First-principles data

Pt5FeAs (#123); DFT (r2SCAN); magnetic moment: 0.00 Bohr magnetons per atom
IrCo (#12); DFT (r2SCAN); Co 3d partial density of states at the Fermi level per eV per Co atom: 0.96; Ir 5d partial density of states at the Fermi level per eV per Ir atom: 0.74